Simulation summary

We ran r²SCAN on NbCuNi6 (Cmmm) and found that its electronic density of states near the Fermi level (within about 0.4 eV) is 1.177 states/eV per atom, its ω_max(Γ) of the simulation cell is 275.3 1/cm and its NbNi₃–CuNi₃ mixing energy (I4/mmm endmembers as reference) is 68.54 meV/atom.

We ran SCAN on GeAs₂ (Pa3̄) and found that its electronic density of states near the Fermi level (within about 0.4 eV) is 0.351 states/eV per atom.

When HfZr3Se6Te2 (P3m1) (+0.75% biaxial strain in the (0001) plane) is calculated with rVV10, the electronic density of states near the Fermi level (within about 0.4 eV) is 0.252 states/eV per atom, the total energy per atom referenced to zero strain is 1.079 meV/atom and the avg. in-plane stress (+ = tension) is 0.824 GPa.

When CdGe₂Sn₃Se₆ (C2/m) is calculated with r²SCAN, the electronic density of states near the Fermi level (within about 0.4 eV) is 0.126 states/eV per atom and the ω_max(Γ) of the simulation cell is 159.4 1/cm.

We ran r²SCAN on Ca2Co2AgAuGe4 (C222) (remark: not the ground state) and found that its electronic density of states near the Fermi level (within about 0.4 eV) is 0.425 states/eV per atom, its spin polarization around the Fermi energy is -15.13 % and its largest single-site spin moment (m_max) is 1.707 μ_B.

When ordered Hf₀.₅Ti₁.₅TaN₃ (P6̄m2) is calculated with r²SCAN, the electronic density of states near the Fermi level (within about 0.4 eV) is 0.379 states/eV per atom.

We ran PBEsol on GaAgSc (Imm2) and found that its electronic density of states near the Fermi level (within about 0.4 eV) is 0.586 states/eV per atom, its Voigt–Reuss–Hill shear modulus is 48.42 GPa, its E_Hill is 124.3 GPa, its Poisson's ratio (Hill) is 0.283, its polycrystalline P-wave velocity is 4.836 km s⁻¹ and its polycrystalline transverse sound velocity is 2.660 km s⁻¹.

We ran optB88-vdW on InTi₄ (Immm) and found that its electronic density of states near the Fermi level (within about 0.4 eV) is 1.366 states/eV per atom.

When Nb₂Sc₅O₁₂ (C2/m) (in the La₅Nb₂O₁₂ lattice) is calculated with BEEF-vdW (remark: doubtful: a missing or small moment may come from starting with too little spin, or none), the electronic density of states near the Fermi level (within about 0.4 eV) is 0.131 states/eV per atom.

We ran r²SCAN on MnCeSi (P4/nmm) and found that its electronic density of states near the Fermi level (within about 0.4 eV) is 1.679 states/eV per atom.

When Hf4Nb4Ni3Pd (I4mm) is calculated with rMS-RPBEl, the electronic density of states near the Fermi level (within about 0.4 eV) is 0.805 states/eV per atom.

When Cu₉Au₂Pt (P3̄m1) is calculated with HSE06, the electronic density of states near the Fermi level (within about 0.4 eV) is 0.196 states/eV per atom.

We ran PBEsol on Ni₃PtGe₂ (P4mm) and found that its electronic density of states near the Fermi level (within about 0.4 eV) is 0.286 states/eV per atom.

When Hf3Co3Ni3In2Ga (Imm2) is calculated with LDA, the electronic density of states near the Fermi level (within about 0.4 eV) is 0.842 states/eV per atom and the largest single-site spin moment (m_max) is 0.000 μ_B.

When A15 Mo₃Ge is calculated with r2SCAN+rVV10, the electronic density of states near the Fermi level (within about 0.4 eV) is 0.483 states/eV per atom.

We ran HISS on LaPdMnGe2 (F222) and found that its electronic density of states near the Fermi level (within about 0.4 eV) is 0.234 states/eV per atom, its spin polarization around the Fermi energy is 6.55 % and its largest single-site spin moment (m_max) is 4.407 μ_B.